Computed values

Q: What does r2SCAN give for rhombohedral YCo$_{12}$B$_{6}$ (space group R-3m, #166)?
A: The D(E$_{F}$) is 0.58 per eV per atom.

Q: What does r2SCAN give for rhombohedral Nb$_{2}$Ru$_{3}$Sn$_{2}$ (space group R3m, #160)?
A: The elastic shear modulus is 91.3 GPa, the tensile modulus is 238 GPa, the Poisson's ratio σ is 0.31, the mass per unit volume is 9.84 g/cm^3, the bulk modulus is 204 GPa and the universal elastic anisotropy index is 0.02.

Q: What does r2SCAN give for orthorhombic HoRhZn (space group Pnma, #62)?
A: The ΔH$_{f}$ is -0.80 eV/atom.

Q: What does r2SCAN+U give for monoclinic MnInVF$_{6}$ (space group C2, #5)?
A: The computed bandgap energy is 1.60 eV.

Q: What does HSE06 give for monoclinic RbNp$_{2}$S$_{4}$ (space group P2/m, #10)?
A: The computed minimum direct energy gap is 1.03 eV.

Task: estimate the r2SCAN result for trigonal Ca$_{2}$CuZn$_{6}$ (space group P-3m1, #164).
Answer: ρλ along the worst axis 13.5 ×10⁻¹⁶ Ω m²

Q: What does r2SCAN+rVV10 give for rhombohedral CaZrSb$_{2}$ (space group R3m, #160)?
A: The bare Drude plasma energy is 2.80 eV, the smallest eigenvalue of the unscreened plasma frequency tensor is 2.63 eV, the ħω of the lowest plasmon is 15.05 eV, the solar absorptivity of the opaque material is 57 %, the daylight transmittance of a 10 nm film is 43 % and the width of the photon-energy range with hyperbolic dispersion is 0.00 eV.

Q: What does r2SCAN+rVV10 give for monoclinic KNa$_{2}$TlI$_{4}$ (space group P2/m, #10)?
A: The normalized first moment of the occupied I 5p projected density of states about the VBM is -1.38 eV.

Q: What does r2SCAN give for monoclinic Tb$_{5}$S$_{7}$ (space group C2/m, #12)?
A: The Tb 5d partial density of states at the Fermi level per eV per Tb atom is 0.22 and the S 3p partial density of states at the Fermi level per eV per S atom is 0.021.

Q: What does r2SCAN give for tetragonal TaV$_{4}$Ru$_{5}$ (space group P4/mmm, #123)?
A: The D(E$_{F}$) is 0.91 per eV per atom.

Q: What does r2SCAN give for hexagonal Ca$_{2}$LaAu$_{6}$ (space group P6/mmm, #191)?
A: The total DOS at the Fermi energy calculated with SOC is 0.56 per eV per atom.

Q: What does r2SCAN give for Sc2OsGa (space group P4/mmm)?
A: The CIELAB lightness L* is 79, the color coordinate a* is 0.00, the yellowness (b*) is 5 and the C* (CIELAB color) is 5.

Task: estimate the r2SCAN result for monoclinic Sr$_{3}$Ca$_{6}$Mg (space group P2$_{1}$/m, #11).
Answer: D(E$_{F}$) 1.21 per eV per atom

Task: estimate the r2SCAN+rVV10 result for C12H19NO2 (space group Cc).
Answer: energy spacing of the two uppermost valence bands 0.07 eV

Task: estimate the r2SCAN+rVV10 result for the 119Sn Mössbauer spectrum of trigonal ordered Cs$_{0.5}$Rb$_{0.5}$SnBi (space group P3m1, #156).
Answer: average isomer shift relative to CaSnO$_{3}$ or SnO$_{2}$ 2.48 mm/s

Q: What does r2SCAN+rVV10 give for monoclinic BiSbBr$_{6}$ (space group C2, #5)?
A: The electron effective mass m* (in-plane) is 0.52 m₀, the electron effective mass for density of states calculations is 0.86 m₀, the effective density of states for electrons at T = 300 K is 2e+19 cm⁻³, the CB1–CB2 separation is 0.54 eV, the hole effective mass m$_{p}$* is 2.0 m₀ and the effective mass of holes within the layers is 2.5 m₀.